Calculated properties

## InAlPSb (Pmm2), -2% uniaxial strain along [001]
DFT (LDA) results
E_strain: 1.875 meV atom⁻¹
uniaxial stress (+ tensile, − compressive): -1.111 GPa

## PbCaRu2O6 (I-42m), -2% uniaxial strain along [100]
DFT-PBE results
near-Fermi-level density of states (DOS, window half-width ≈ 0.2 eV): 0.535 states/eV per atom
spin polarization P close to the Fermi level: -40.45 %
largest local spin magnetic moment μ_spin: 0.941 μB
E_strain: 2.232 meV atom⁻¹
uniaxial stress (+ tensile, − compressive): -2.996 GPa